compound, system, method, remark, log₁₀ of the barrier-crossing rate (s⁻¹ per free site) from the gas phase at 250 °C and 1 Torr, log₁₀ of the barrier-crossing rate (s⁻¹ per free site) from the gas phase at 600 °C and 1 Torr, log10 of the elementary-step rate constant in s⁻¹ from the adsorbed state at T = 25 °C, log10 of the elementary-step rate constant in s⁻¹ from the adsorbed state at T = 250 °C, log10 of the elementary-step rate constant in s⁻¹ from the adsorbed state at T = 600 °C
low quartz SiO2(10-10) with 7.6 vicinal silanols per square nanometre, "etch step (*O)2SiF2 + HF(g) → (*O)SiF3 + *OH (HF breaking the Si-O back bond, with a neighbouring group of the surface as the proton's relay; once the site has reacted with 1 HF), 1.31 nm² supercell", transition-state theory on HSE06-D3(BJ)//r2SCAN+rVV10 with a CCSD(T) cluster correction, r2SCAN+rVV10 missed its lab check on barriers, -6.0, -2.9, -12.7, -2.2, 3.3